Computed values

tetragonal HfTiGe [I4/mmm] was studied in HSE12s (remark: without LO-TO splitting), where its ω_max(Γ) equals 348 cm^-1.
Within MACE-MPA-0 (machine-learned potential), tetragonal NaAlZrO4 [I-4] (remark: without LO-TO splitting) is found to have an ω_max(Γ) of 793 cm^-1.